Simulation summary

With r2SCAN+U, we obtain for Rb2KNp2O7 in P-1 a principal component of the electric field gradient at the potassium site of -0.31 ×10²¹ V/m², an asymmetry parameter of the electric field gradient at K of 0.10, an absolute value of eQV_zz/h at the potassium nucleus of 0.451 MHz and a highest K NQR frequency of 0.226 MHz. Calculations on Yb2MgSe4 spinel with r2SCAN+rVV10 yield a mean Bader charge on ytterbium atoms of 1.78 e, a mean Bader charge on magnesium atoms of 1.66 e and a mean Bader charge on selenium atoms of -1.30 e.